{"compound": "thermal atomic layer deposition of Ni2Si by sequential exposure to Ni(PF3)4, Si2Cl6 and H2 on the Ni-terminated (100) surface of δ-Ni2Si (lattice parameters b < a < c)", "system": "doses: 10 Pa for 2 s then 100 Pa for 10 s then 100 Pa for 10 s, with 5 s purges", "method": "a mean-field microkinetic model on r2SCAN+rVV10//rev-vdW-DF2 (worse than guessing on published processes)", "remark": "this model missed its lab check; growth from the precursor alone may be false; unlimited, CVD-like growth from an endless supply of gas, off the film's composition, with solid Ni12P5 favoured; not yet steady", "net areal density of Ni atoms added per cycle at 200 °C [atoms/nm²]": 2.2, "net areal density of Si atoms added per cycle at 200 °C [atoms/nm²]": 0.65}